Simulation summary

Task: estimate the r2SCAN result for a (11-20) slab of TiSiC2 (R3m) (7.9-Å-thick slab) (remark: doubtful: the cells may differ in a second way, such as a distortion that only some of them made, so their differences needn't come from the stated change).
Answer: surface energy 2.06 J/m2

Task: estimate the vdW-DF2 result for a (11-20) slab of Mg2Pb2SnS5 (R3m) (3.9-Å-thick slab) (remark: doubtful: it includes the strain energy of another functional's geometry).
Answer: surface energy 0.18 J/m2

Task: estimate the HSEsol result for a (101) slab of Hf2Rh2In (P4/mbm) (10.3-Å-thick slab) (remark: doubtful: it includes the strain energy of another functional's geometry).
Answer: surface energy 2.03 J/m2

Task: estimate the HSE06 result for a (010) slab of Sr2CaGa2Ge2 (Immm) (11.6-Å-thick slab) (remark: doubtful: it includes the strain energy of another functional's geometry).
Answer: surface energy 0.88 J/m2

Q: What does r2SCAN give for a (100) slab of Ca2MgRh2 (P4/mbm) (13.9-Å-thick slab)?
A: The surface energy is 1.13 J/m2.

Task: estimate the HISS result for a (11-20) slab of KCuCl2 (R-3m) (9.7-Å-thick slab) (remark: doubtful: it includes the strain energy of another functional's geometry).
Answer: surface energy 0.11 J/m2

Q: What does HSE06 give for the (10-10) surface of hR24-WB3 (R-3m) (4.5 Å film) (remark: doubtful: it includes the strain energy of another functional's geometry)?
A: The surface energy is 3.81 J/m2.

Q: What does MEAM (force field) give for the (110) surface of Mn8Co (I4/mmm) (10.4 Å film)?
A: The surface energy is 1.57 J/m2.

Q: What does MACE-MPA-0 (machine-learned potential) give for a (10-11) slab of Fe4Ni (R-3m) (8.4-Å-thick slab)?
A: The surface energy is 2.29 J/m2.

Q: What does PET-OMat-S (machine-learned potential) give for the (001) surface of FeCo2 (C2/m) (11.9 Å film)?
A: The surface energy is 2.68 J/m2.

Task: estimate the PBEsol result for a (010) slab of Ba2Cu3O5 (Immm) (3.9-Å-thick slab).
Answer: surface energy 0.64 J/m2

Q: What does HISS give for a (100) slab of dicobalt germanide (Co2Ge) (Pnma) (9.9-Å-thick slab) (remark: doubtful: it includes the strain energy of another functional's geometry)?
A: The surface energy is 0.43 J/m2.

Task: estimate the LDA result for the (110) surface of RbHgF2Br (P21/m) (3.9 Å film) (remark: doubtful: it includes the strain energy of another functional's geometry).
Answer: surface energy 0.29 J/m2

Task: estimate the PET-OMat-S (machine-learned potential) result for a (311) slab of L12 TiPd3 (5.8-Å-thick slab).
Answer: surface energy 1.82 J/m2

Q: What does PBEsol give for a (110) slab of PtPd4 (I4/m) (8.7-Å-thick slab)?
A: The surface energy is 2.04 J/m2.

Task: estimate the HSE06 result for a (11-20) slab of SrRuFeO6 (P312) (5.0-Å-thick slab).
Answer: surface energy 0.29 J/m2

Task: estimate the HSE06 result for a (100) slab of ordered In0.2Al0.8P0.4As0.6 (Imm2) (6.0-Å-thick slab).
Answer: surface energy 0.86 J/m2

Q: What does HSEsol give for a (110) slab of TaRu (Cmmm) (9.0-Å-thick slab) (remark: doubtful: it includes the strain energy of another functional's geometry)?
A: The surface energy is 2.41 J/m2.

Q: What does r2SCAN+SOC give for a (110) slab of Ta8Nb (I4/mmm) (20.9-Å-thick slab) (remark: doubtful: it includes the strain energy of another functional's geometry)?
A: The surface energy is 2.61 J/m2.

Task: estimate the PBEsol result for the (100) surface of CaAuBi2 (P4/nmm) (11.7 Å film).
Answer: surface energy 0.58 J/m2

Q: What does PBEsol give for a (001) slab of ScZr2P (Cmcm) (12.5-Å-thick slab)?
A: The surface energy is 2.22 J/m2.

Task: estimate the r2SCAN result for the (100) surface of InGa2P3 (C2) (5.9 Å film).
Answer: surface energy 0.88 J/m2

Q: What does PBEsol give for a (100) slab of HfAu5 (Cmmm) (13.0-Å-thick slab)?
A: The surface energy is 1.24 J/m2.

Task: estimate the r2SCAN result for the (001) surface of Ca2BN2F (Pnma) (5.0 Å film).
Answer: surface energy 1.30 J/m2

Task: estimate the LDA result for a (001) slab of MnAlSi (P4/nmm) (11.4-Å-thick slab) (remark: doubtful: it includes the strain energy of another functional's geometry).
Answer: surface energy 1.90 J/m2

Task: estimate the HSE06 result for a (100) slab of V5Ru2 (C2/m) (4.6-Å-thick slab) (remark: doubtful: it includes the strain energy of another functional's geometry).
Answer: surface energy 3.54 J/m2

Task: estimate the MS-PBEl result for a (100) slab of BeZn4Se3Te2 (Imm2) (4.0-Å-thick slab) (remark: doubtful: it includes the strain energy of another functional's geometry).
Answer: surface energy 0.19 J/m2

Task: estimate the LDA result for a (100) slab of Pt2AgZn2 (P4/mbm) (11.0-Å-thick slab) (remark: doubtful: it includes the strain energy of another functional's geometry).
Answer: surface energy 1.85 J/m2

Q: What does HISS give for a (010) slab of Ca2AuGa (Amm2) (4.1-Å-thick slab) (remark: doubtful: it includes the strain energy of another functional's geometry)?
A: The surface energy is 0.65 J/m2.

Task: estimate the r2SCAN result for a (100) slab of Na2TlNbO4 (I-42m) (5.9-Å-thick slab) (remark: doubtful: it includes the strain energy of another functional's geometry).
Answer: surface energy 0.52 J/m2

Q: What does r2SCAN+rVV10 give for a (110) slab of Y2NiF8 (C2/m) (5.5-Å-thick slab)?
A: The surface energy is 1.27 J/m2.

Q: What does PBEsol give for a (10-10) slab of Ca3IrAl3Si2 (P-62m) (5.9-Å-thick slab)?
A: The surface energy is 1.26 J/m2.